Calculated properties

tetragonal BaSr2SnO [P4/mmm] by MACE-MPA-0 (machine-learned potential) → single-crystal elastic constant C44 30.02 GPa, Hill-averaged Poisson ratio 0.215, speed of sound (longitudinal, polycrystalline) 4.137 km/s, isotropic aggregate V_S 2.494 km/s, elastic-constant Debye temperature T_D 265.3 K
Al4NP3 [P3m1] by MACE-MPA-0 (machine-learned potential) → single-crystal elastic constant C44 37.70 GPa, Hill-averaged Poisson ratio 0.319, estimated Vickers hardness (empirical correlation) 6.324 GPa, speed of sound (longitudinal, polycrystalline) 8.016 km/s, isotropic aggregate V_S 4.134 km/s, elastic-constant Debye temperature T_D 523.9 K
tetragonal V4RhAu3 [I4/mmm] by DFT (r2SCAN) → single-crystal elastic constant C44 130.6 GPa, Hill-averaged Poisson ratio 0.295, speed of sound (longitudinal, polycrystalline) 5.234 km/s, isotropic aggregate V_S 2.820 km/s, elastic-constant Debye temperature T_D 383.1 K
tetragonal ordered Mg0.5Cd0.5O [I-42d] by PET-OMAD-S (machine-learned potential) → single-crystal elastic constant C44 46.55 GPa, Hill-averaged Poisson ratio 0.373, speed of sound (longitudinal, polycrystalline) 5.474 km/s, isotropic aggregate V_S 2.464 km/s, elastic-constant Debye temperature T_D 344.3 K
tetragonal NdFeSi3 [I4mm] by SevenNet-0 (machine-learned potential) → single-crystal elastic constant C44 33.38 GPa, Hill-averaged Poisson ratio 0.345, speed of sound (longitudinal, polycrystalline) 5.321 km/s, isotropic aggregate V_S 2.590 km/s, elastic-constant Debye temperature T_D 339.6 K
cubic VRu3 [Pm-3m] by hybrid DFT (HSE06) → single-crystal elastic constant C44 207.4 GPa, Hill-averaged Poisson ratio 0.279, speed of sound (longitudinal, polycrystalline) 6.989 km/s, isotropic aggregate V_S 3.868 km/s, elastic-constant Debye temperature T_D 543.1 K
hexagonal Ca3SeC3 [P-6m2] by SevenNet-l3i5 (machine-learned potential) → single-crystal elastic constant C44 22.56 GPa, Hill-averaged Poisson ratio 0.295, speed of sound (longitudinal, polycrystalline) 5.496 km/s, isotropic aggregate V_S 2.962 km/s, elastic-constant Debye temperature T_D 367.4 K
rhombohedral LaFe2Si [R-3m] by hybrid DFT (HSE06) (remark: doubtful) → single-crystal elastic constant C44 8.51 GPa, Hill-averaged Poisson ratio 0.342, speed of sound (longitudinal, polycrystalline) 4.339 km/s, isotropic aggregate V_S 2.127 km/s, elastic-constant Debye temperature T_D 262.2 K
Rb2FeBr4 [I4/mmm] by MACE-MPA-0 (machine-learned potential) (remark: not the ground state) → single-crystal elastic constant C44 6.38 GPa, Hill-averaged Poisson ratio 0.287, speed of sound (longitudinal, polycrystalline) 2.640 km/s, isotropic aggregate V_S 1.442 km/s, elastic-constant Debye temperature T_D 146.4 K
tetragonal NbAu [P4/nmm] by rev-vdW-DF2 → single-crystal elastic constant C44 49.50 GPa
cubic HfAuCoZn [F-43m] by hybrid DFT (HSE06) (remark: not the ground state) → single-crystal elastic constant C44 89.56 GPa, highest spin moment of any atom 1.941 Bohr magnetons, Hill-averaged Poisson ratio 0.333, speed of sound (longitudinal, polycrystalline) 4.072 km/s, isotropic aggregate V_S 2.039 km/s, elastic-constant Debye temperature T_D 269.2 K
tetragonal CaRhAl5 [P4/mmm] by SevenNet-l3i5 (machine-learned potential) → single-crystal elastic constant C44 42.36 GPa, Hill-averaged Poisson ratio 0.304, speed of sound (longitudinal, polycrystalline) 6.040 km/s, isotropic aggregate V_S 3.203 km/s, elastic-constant Debye temperature T_D 402.2 K
hexagonal NbIrIn [P-62m] by PET-OMat-S (machine-learned potential) → single-crystal elastic constant C44 66.56 GPa, Hill-averaged Poisson ratio 0.333, speed of sound (longitudinal, polycrystalline) 4.647 km/s, isotropic aggregate V_S 2.325 km/s, elastic-constant Debye temperature T_D 298.6 K
hexagonal Ca4Ta2O9 [P63/m] by SevenNet-l3i5 (machine-learned potential) → single-crystal elastic constant C44 39.22 GPa, Hill-averaged Poisson ratio 0.296, speed of sound (longitudinal, polycrystalline) 5.577 km/s, isotropic aggregate V_S 3.001 km/s, elastic-constant Debye temperature T_D 410.9 K
tetragonal BaTl2Te4 [P4/nbm] by PET-OMAD-S (machine-learned potential) → single-crystal elastic constant C44 10.24 GPa, Hill-averaged Poisson ratio 0.251, speed of sound (longitudinal, polycrystalline) 2.247 km/s, isotropic aggregate V_S 1.296 km/s, elastic-constant Debye temperature T_D 129.0 K
tetragonal NaLiS [P42/mmc] by PET-MAD-S 1.6 (machine-learned potential) → single-crystal elastic constant C44 8.54 GPa, Hill-averaged Poisson ratio 0.308, speed of sound (longitudinal, polycrystalline) 5.668 km/s, isotropic aggregate V_S 2.983 km/s, elastic-constant Debye temperature T_D 368.3 K